Simulation summary

Formula; Space group; Theory; Result
Au3Cu5; Cmmm; HSE06 hybrid DFT; formation energy -0.07 eV/atom
AgSbSe3; Cmcm; MVS; calculated band gap 0.00 eV